1. ordered Ge1.5Si1.5N4 in Cc: MACE-MPA-0 (machine-learned potential) modulus of rigidity (Hill average) 100.6 GPa, Hill Young's modulus EH 255.2 GPa
2. t-HfO2 (100) surface, thickness t = 5.4 Å: optB88-vdW (remark: doubtful: it includes the strain energy of another functional's geometry) γ_surf 2.10 J/m2
3. Sb2SSeTe in R3m, two-dimensional (2D) nanosheet, 1 ML: r2SCAN+rVV10 (remark: doubtful) ionization potential 6.02 eV
4. GaSb (001) surface in Pa-3, thickness t = 11.3 Å: DFT (LDA) (remark: doubtful) N(E) within ~0.2 eV of EF 0.079 states/eV per atom